Crystal & System & Theory & Remark & Lower-bound log₁₀ uptake-rate ratio, TiN(100)/Al2O3, at 150 °C & Upper bound on log10(r_TiN(100)/r_Al2O3) at 150 °C \\
\hline
bare (100) face of TiN vs. amorphous Al2O3 with 7.2 OH per nm² & initial uptake of bis(tert-butylimido)bis(dimethylamido)molybdenum after the inhibitor (dimethylamino)trimethylsilane (100 Pa; a layer with a one-molecule gap in each cell wherever it stays), gas-phase precursor at a pressure of 10 Pa & transition-state theory on optB88-vdW//r²SCAN+rVV10 (no better than guessing on published processes) & r2SCAN+rVV10 missed its lab check on sticking probabilities; first steps on ideal surfaces, not a film's selectivity; one patch of a glass that a learned potential made; the limits are for a further step that takes 1 s or no time; the slab has a lower form; this approach missed its lab check on selectivity & 0.0 & 3.8 \\